Formula, System, Functional, Bader charge of the Hf atom [e], Total Bader charge of the ligands [e], Outward displacement of the Hf atom [Å], Length of the Hf atom's shortest bond to the surface [Å], Number of the Hf atom's remaining bonds to the surface
(100)-oriented HfF4 surface, "top Hf atom (originally bonded to 6 F) carrying 1 DME (DME = 1,2-dimethoxyethane), surface unit cell of 1.52 nm²", r2SCAN+rVV10, 2.93, 0.21, -0.24, 2.04, 6